{"formula": "gas-phase reaction Rh(acac)3 → Rh(acac)2(CH3) + CH3C(O)CHCO", "case": "acac: acetylacetonate", "xc": "r2SCAN+rVV10//PBE0-D3(BJ)", "remark": "the same calculation in ωB97M-V missed its lab check on main-group barriers; a bond opens before this saddle, over an unknown barrier", "activation enthalpy of an individual reaction step at 298 K [kJ/mol]": 224.5}
{"formula": "gas-phase reaction Pt(CH2CHCH2)2 → PtH(CH2CHCH2) + CH2CCH2", "xc": "rev-vdW-DF2//PBE0-D3(BJ)", "remark": "the same calculation in ωB97M-V missed its lab check on main-group barriers; the saddle lies below the separated products; a bond opens before this saddle, over an unknown barrier", "activation enthalpy of an individual reaction step at 298 K [kJ/mol]": 121.0}